{"compound": "Si3N4 on polar Al0.25Ga0.75N surfaces", "system": "N atom (bonded to 1 H at 1.01 Å, 1 Al at 1.90 Å and 2 Ga at 1.95 Å; bonded to the added H; 1.5 Å into the Al0.25Ga0.75N from the interface at the metal face (0001) of Al0.25Ga0.75N) at interstitial H (charge +1; 1.4 Å into the Al0.25Ga0.75N from the interface at the metal face (0001) of Al0.25Ga0.75N) in a stack", "method": "HSE06 ΔSCF", "remark": "atoms' shifts narrowly missed their lab check; one small model of the interface", "core-level N 1s binding-energy shift (relative to the same atom without the defect) [eV]": 1.38}
{"compound": "Ru(0001) surface with a monolayer of hydrogen adsorbed at fcc hollow sites", "system": "N atom (in a molecule with no bond to the surface; bonded to 2 C and Si) of intact adsorbed trimethyl(pyrrolidino)silane, adsorbed at an areal density of 0.99/nm²", "method": "RPBE ΔSCF on r2SCAN+rVV10 geometries", "remark": "not checked against measurements; the hole is probably overscreened in this small cell", "core-level N 1s binding-energy shift (relative to N bonded to 2 C and Si in gaseous SiMe3(NC4H8), after adding the adsorbate-free surface's work function) [eV]": -0.85}
{"compound": "SiO2/Si3N4 stack", "system": "N atom (bonded to 3 Si at 1.67 to 1.75 Å; bonded to the added Si; 6.4 Å into the amorphous Si3N4 from the other interface) at interstitial Si (charge +2; 6.8 Å into the amorphous Si3N4 from the interface) in a stack", "method": "PBEsol ΔSCF on HSE06 geometries", "remark": "atoms' shifts narrowly missed their lab check; one small model of the interface; includes a wider rearrangement of the stack; a bond of the stack has broken; not converged with the cell's size", "core-level N 1s binding-energy shift (relative to the same atom without the defect) [eV]": 0.58, "initial-state part of the N 1s shift (relative to the same atom without the defect) [eV]": 0.93}
{"compound": "chlorinated α-Al2O3(0001), with 5.1 terminal Cl and 5.1 bridging OH per nm²", "system": "N atom (in C6H18N3Zr; bonded to 2 C and Zr, and to Al of the surface) of the adsorbed product of the step O-H* + Zr(NMe2)4 → O-Zr(NMe2)3* + HNMe2, adsorbed at an areal density of 0.73/nm²", "method": "PBEsol ΔSCF on r2SCAN+rVV10 geometries", "remark": "not checked against measurements; the product may have lower forms", "core-level N 1s binding-energy shift (relative to N bonded to 2 C and Zr in gaseous Zr(NMe2)4) [eV]": 2.81}
{"compound": "Si3N4 on the polar faces of GaN", "system": "N atom (bonded to 2 Si at 1.72 to 1.77 Å and 1 Ga at 1.97 Å; 0.0 Å from the defect's centre; 1.3 Å into the amorphous Si3N4 from the interface at the Ga face (0001) of GaN) at an N dangling bond (backed by two Si and one Ga) (charge -1; 1.3 Å into the amorphous Si3N4 from the interface at the Ga face (0001) of GaN) in a stack", "method": "HSE06 ΔSCF", "remark": "atoms' shifts narrowly missed their lab check; one small model of the interface", "core-level N 1s binding-energy shift (relative to the same atom without the defect) [eV]": -2.09}
{"compound": "Si2N2O on (001) silicon", "system": "N atom (bonded to 3 Si at 1.69 to 1.79 Å; 4.5 Å from the defect's centre; 0.7 Å into the amorphous Si2N2O from the interface) at an N vacancy (charge -1; 3.2 Å into the amorphous Si2N2O from the interface) in a stack", "method": "HSE06 ΔSCF", "remark": "atoms' shifts narrowly missed their lab check; one small model of the interface", "core-level N 1s binding-energy shift (relative to the mean line inside the amorphous Si2N2O without the defect) [eV]": -0.62}
{"compound": "OH-terminated amorphous InGaZnO4 (6.9 OH nm⁻²)", "system": "N atom (in C4H13HfN2O; bonded to 2 C and Hf) of the adsorbed product of the step O-Hf(NMe2)3* + H2O → O-Hf(NMe2)2(OH)* + HNMe2 (earlier: Hf(NMe2)4 binds at O-H and loses NMe2 as HNMe2), adsorbed at an areal density of 0.86/nm²", "method": "PBEsol ΔSCF on r2SCAN+rVV10 geometries", "remark": "not checked against measurements; one small patch, and a learned potential made the glass; the surface is metastable, as it has a lower form; the product may have lower forms", "core-level N 1s binding-energy shift (relative to N bonded to 2 C and Hf in gaseous Hf(NMe2)4) [eV]": -0.45}
{"compound": "wurtzite gallium nitride", "system": "complex formed by scandium incorporated on the gallium sublattice and hydrogen at an interstitial site (Sc(Ga)–H(i)), charge +1, atom: N with 1 H at 1.03 Å, 3 Ga at 2.05 to 2.06 Å and 1 Sc at 2.15 Å, 1.0 Å from the defect", "method": "HSE06 ΔSCF on r2SCAN geometries", "remark": "such values missed their lab check", "core-level N 1s binding-energy shift (relative to the perfect crystal) [eV]": 1.57}
{"compound": "amorphous SiO2 with 4.1 F atoms/nm²", "system": "N atom (bonded to 2 C and Hf; one of 3 alike) of intact adsorbed Hf(NEtMe)4, adsorbed at an areal density of 0.69/nm²", "method": "HSE06 ΔSCF on r2SCAN+rVV10 geometries", "remark": "not checked against measurements; one small patch, and a learned potential made the glass; the surface is metastable, as it has a lower form", "core-level N 1s binding-energy shift (relative to N bonded to 2 C and Hf in gaseous Hf(NEtMe)4) [eV]": 0.60}
{"compound": "AlN(10-10) with one OH on each surface Al atom and one H on each surface N atom", "system": "N atom (in C8H25HfN4; bonded to 2 C and Hf; one of 3 alike) of reacted Hf(NMe2)4 (split into C6H18HfN3 (on O) and C2H7N (with H from the slab, with no bond to the surface)), adsorbed at an areal density of 1.08/nm²", "method": "PBEsol ΔSCF on r2SCAN+rVV10 geometries", "remark": "not checked against measurements; the surface is metastable, as it has a lower form; other products may be lower", "core-level N 1s binding-energy shift (relative to N bonded to 2 C and Hf in gaseous Hf(NMe2)4) [eV]": -1.33}
{"compound": "rhombohedral LaAlO3", "space_group": "R-3c", "system": "Hf on Al's site next to N on O's site, charge +2, atom: N with 1 O at 1.55 Å, 1 Al at 1.91 Å, 1 Hf at 2.13 Å and 4 La at 2.48 to 3.31 Å, part of the defect", "method": "HSE06 ΔSCF on r2SCAN geometries", "remark": "such values missed their lab check", "core-level N 1s binding-energy shift (relative to N on O's site at charge -1) [eV]": 3.81}
{"compound": "Al2O3 on GaN(0001)", "system": "N atom (bonded to 3 N at 1.52 to 1.54 Å; 0.2 Å from the defect's centre; 6.0 Å into the GaN from the interface at the Ga face (0001) of GaN) at a Ga vacancy (charge +3; 6.1 Å into the GaN from the interface at the Ga face (0001) of GaN) in a stack", "method": "HSE06 ΔSCF", "remark": "atoms' shifts narrowly missed their lab check; one small model of the interface; the glass has partly ordered; atoms move off their sites", "core-level N 1s binding-energy shift (relative to the mean line inside the GaN without the defect) [eV]": 5.05}
{"compound": "OH/H-terminated Si(100)-(2×1) (one of each per dimer, all OH on the same side of the dimer row)", "system": "N atom (in C11H24N3Zr; bonded to H, 2 C and Zr) of reacted ZrCp(NMe2)3 (turned into C11H24N3Zr (with H from the slab, on O)), adsorbed at an areal density of 0.85/nm²", "method": "r2SCAN ΔSCF on r2SCAN+rVV10 geometries", "remark": "not checked against measurements; the surface is metastable, as it has a lower form; other products may be lower", "core-level N 1s binding-energy shift (relative to N bonded to 2 C and Zr in gaseous ZrCp(NMe2)3, a mean over 3 such atoms) [eV]": 1.91, "initial-state part of the N 1s shift (relative to N bonded to 2 C and Zr in gaseous ZrCp(NMe2)3, a mean over 3 such atoms) [eV]": 2.36, "final-state (screening) part of the N 1s shift (relative to N bonded to 2 C and Zr in gaseous ZrCp(NMe2)3, a mean over 3 such atoms) [eV]": -0.45}
{"compound": "Si3N4 on (111) silicon", "system": "N atom (bonded to 1 H at 1.02 Å and 2 Si at 1.67 to 1.83 Å; 2.8 Å from the defect's centre; 1.1 Å into the amorphous Si3N4 from the interface) at an N vacancy (charge +1; 2.2 Å into the amorphous Si3N4 from the interface) in a stack", "method": "HSE06 ΔSCF", "remark": "atoms' shifts narrowly missed their lab check; one small model of the interface", "core-level N 1s binding-energy shift (relative to the mean line inside the amorphous Si3N4 without the defect) [eV]": 1.62}
{"compound": "bare monoclinic-phase HfO2 (-111) substrate", "system": "N atom (bonded to N and C, and to Hf of the surface) of intact adsorbed benzotriazole, adsorbed at an areal density of 0.76/nm²", "method": "PBEsol ΔSCF on r2SCAN+rVV10 geometries", "remark": "not checked against measurements; at best metastable, as a reacted form is lower; less sure, as electrons probably drifted into a level that the hole pulls down", "core-level N 1s binding-energy shift (relative to N bonded to N and C in gaseous benzotriazole) [eV]": 0.85}
{"compound": "Si4O5N2 on (001) silicon", "system": "N atom (bonded to 3 Si at 1.74 to 1.85 Å; 3.0 Å from the defect's centre; 2.0 Å into the amorphous Si4O5N2 from the interface) at an N vacancy (charge +1; 1.6 Å into the amorphous Si4O5N2 from the interface) in a stack", "method": "HSE06 ΔSCF", "remark": "atoms' shifts narrowly missed their lab check; one small model of the interface", "core-level N 1s binding-energy shift (relative to the same atom without the defect) [eV]": 0.22}
{"compound": "orthorhombic Hf0.5Zr0.5O2 capacitor with TiN(111) electrodes and an excess of 5.6 oxygen atoms per nm²", "system": "N atom (bonded to 3 Ti at 1.93 to 2.00 Å and 1 Hf at 2.08 Å; 2.3 Å from the defect's centre; 0.7 Å outside the electrode's outer plane that the polarization points towards) at interstitial F (1.6 Å into the electrode from the electrode's outer plane that the polarization points towards) in a stack", "method": "PBEsol ΔSCF on r2SCAN geometries", "remark": "atoms' shifts narrowly missed their lab check; one small model of the interface; the oxide has a head-to-head domain wall; includes a wider rearrangement of the stack; atoms move off their sites; the defect has rebonded away from its first site", "core-level N 1s binding-energy shift (relative to the same atom without the defect) [eV]": -1.57, "initial-state part of the N 1s shift (relative to the same atom without the defect) [eV]": -1.64, "final-state (screening) part of the N 1s shift (relative to the same atom without the defect) [eV]": 0.07}
{"compound": "TiN(001)/monoclinic ZrO2(010)/TiN(001) capacitor with excess oxygen (5.5 atoms/nm²)", "system": "N atom (bonded to 5 Ti at 2.06 to 2.10 Å; 2.2 Å from the defect's centre; 4.3 Å into the electrode from the electrode's outer plane) at a Ti vacancy (4.3 Å into the electrode from the electrode's outer plane) in a stack", "method": "r2SCAN ΔSCF", "remark": "atoms' shifts narrowly missed their lab check; one small model of the interface", "core-level N 1s binding-energy shift (relative to the same atom without the defect) [eV]": -0.64}
{"compound": "hydroxyl-covered anatase TiO2(001) with a terminal OH density of 4.7 × 10¹⁴ cm⁻²", "system": "N atom (bonded to H and 2 C) of intact adsorbed imidazole, adsorbed at an areal density of 0.78/nm²", "method": "r2SCAN ΔSCF on r2SCAN+rVV10 geometries", "remark": "not checked against measurements; the real surface's full reconstruction is left out", "core-level N 1s binding-energy shift (relative to N bonded to H and 2 C in gaseous imidazole) [eV]": 0.37, "initial-state part of the N 1s shift (relative to N bonded to H and 2 C in gaseous imidazole) [eV]": 1.60, "final-state (screening) part of the N 1s shift (relative to N bonded to H and 2 C in gaseous imidazole) [eV]": -1.23}
{"compound": "hexagonal lanthanum oxide", "system": "complex formed by nitrogen incorporated on the oxygen sublattice and yttrium incorporated on the lanthanum sublattice (N(O)–Y(La)), charge -1, on the O site with 6 La at 2.73 Å, atom: N with 1 Y at 2.60 Å, 5 La at 2.64 to 2.79 Å and 6 O at 3.10 to 3.23 Å, part of the defect", "method": "r2SCAN ΔSCF", "remark": "such values missed their lab check", "core-level N 1s binding-energy shift (relative to N on O's site at charge -1) [eV]": -0.14, "initial-state part of the N 1s shift (relative to N on O's site at charge -1) [eV]": 0.04, "final-state (screening) part of the N 1s shift (relative to N on O's site at charge -1) [eV]": -0.18}
{"compound": "amorphous Ta2O5 with 4.7 OH per nm²", "system": "N atom (in C4H14N2OZr; bonded to H, 2 C and Zr; donating an H bond to O) of the adsorbed product of the step O-Zr(NMe2)3* + H2O → O-Zr(NMe2)2(OH)* + HNMe2 (earlier: Zr(NMe2)4 binds at O-H and loses NMe2 as HNMe2), coverage 0.79 per nm²", "method": "HSE06 ΔSCF on r2SCAN+rVV10 geometries", "remark": "not checked against measurements; one small patch, and a learned potential made the glass; the surface is metastable, as it has a lower form; one NMe2 had taken a further hydrogen beforehand, which the equation doesn't show; the product may have lower forms", "core-level N 1s binding-energy shift (relative to N bonded to 2 C and Zr in gaseous Zr(NMe2)4) [eV]": 1.96}
{"compound": "uncovered (111) face of platinum", "system": "N atom (in C6H18N3Si; bonded to 2 C and Si) of reacted SiH(NMe2)3 (split into C6H18N3Si (on Pt) and H (on Pt)), adsorbed at an areal density of 0.94/nm²", "method": "r2SCAN ΔSCF on r2SCAN+rVV10 geometries", "remark": "not checked against measurements; other products may be lower; the hole is probably overscreened in this small cell", "core-level N 1s binding-energy shift (relative to N bonded to 2 C and Si in gaseous SiH(NMe2)3, after adding the adsorbate-free surface's work function) [eV]": 0.44, "final-state (screening) part of the N 1s shift (relative to N bonded to 2 C and Si in gaseous SiH(NMe2)3, after adding the adsorbate-free surface's work function) [eV]": -1.80}
{"compound": "θ-TaN(0001), with a full layer of NH in the places of the next N", "system": "N atom (in Cl3H2NTa; bonded to 2 H and Ta; accepting an H bond from N) of the adsorbed product of the step N-TaCl4* + NH2 → N-TaCl3(NH2)* + Cl (earlier: TaCl5 binds at N-H and loses Cl as HCl), adsorbed at an areal density of 1.12/nm²", "method": "PBEsol ΔSCF on r2SCAN+rVV10 geometries", "remark": "not checked against measurements; an idealized termination; the slab is probably too thin, so it may be 0.4 eV off; the product may have lower forms", "core-level N 1s binding-energy shift (relative to N bonded to 3 H in gaseous NH3, after adding the adsorbate-free surface's work function) [eV]": -4.65}
{"compound": "hydroxylated m-ZrO2(-111) at a bridging OH coverage of 4.5 nm⁻²", "system": "N atom (bonded to 2 C and Hf, and to Zr of the surface; one of 2 alike) of intact adsorbed Hf(NEtMe)4, adsorbed at an areal density of 0.75/nm²", "method": "r2SCAN ΔSCF on r2SCAN+rVV10 geometries", "remark": "not checked against measurements; at best metastable, as a reacted form is lower; a bond of the surface opens", "core-level N 1s binding-energy shift (relative to N bonded to 2 C and Hf in gaseous Hf(NEtMe)4) [eV]": -0.62, "initial-state part of the N 1s shift (relative to N bonded to 2 C and Hf in gaseous Hf(NEtMe)4) [eV]": 0.54, "final-state (screening) part of the N 1s shift (relative to N bonded to 2 C and Hf in gaseous Hf(NEtMe)4) [eV]": -1.16}